Computed values

Compound; Case; Theory; Remark; Result
reaction Ru(CH2CHCHCH2)(PhEt)(g) → Ru(s) + 8 C(s) + 4 CH4(g); PhEt: ethylbenzene; RPBE//rev-vdW-DF2; this method missed its lab check, putting depositions too far uphill; "E_elec(products) − E_elec(reactants) -4.37 eV; ΔG_rxn (200 °C, each gas at 1 bar) -6.28 eV; ΔG_rxn (300 °C, each gas at 1 bar) -6.63 eV; ΔG_rxn (400 °C, each gas at 1 bar) -6.97 eV"
initially bare W(110), after adsorbing 21.2 O per nm²; 0.85 nm² cell; r2SCAN+rVV10; "a rebuilt layer, which a real surface needn't reach; this coverage is unstable against its neighbours, or a lower structure was missed"; "initial mean Bader charge of surface W later bonded to 3 added O -0.07 e; Q_Bader (mean, after modification) of surface W bonded to 3 added O 0.98 e; avg. W-W back bond length, surface before modification, intact bonds, surface W with 3 added O 2.717 angstrom; mean d(W–W) of intact back bonds, post-modification, surface W with 3 added O 2.737 angstrom"
free pair of neutral sodium and magnesium atoms; b = 0 trajectory on the lowest electronic state found, as a function of relative translational energy; scalar-relativistic r2SCAN; not checked against measurements; "distance of closest approach r0 at E = 1 eV 2.249 angstrom; distance of closest approach r0 at E = 3 eV 1.850 angstrom; distance of closest approach r0 at E = 10 eV 1.346 angstrom; distance of closest approach r0 at E = 30 eV 1.043 angstrom; distance of closest approach r0 at E = 100 eV 0.789 angstrom; distance of closest approach r0 at E = 300 eV 0.541 angstrom"
the gas-phase ion-pair formation e⁻ + NbF → Nb⁺ + F⁻ + e⁻; -; CCSD(T)//ωB97X-D3(BJ); "not checked against measurements; an atom's spin-orbit lowering may be too small"; 0 K thermochemical limit for the reaction 9.32 eV